| Compound | Space group | Method | Ni magnetic moment [μ_B] | Rh magnetic moment [μ_B] |
|---|---|---|---|---|
| Ni1 O6 Rh1 Te1 | P4₂nm, no. 102 | r2SCAN+U | 1.71 | 0.52 |